Calculated properties

| Compound | Symmetry | Method | Bulk modulus K [GPa] |
|---|---|---|---|
| Ba2RhP | R3m | r2SCAN+rVV10 | 23 |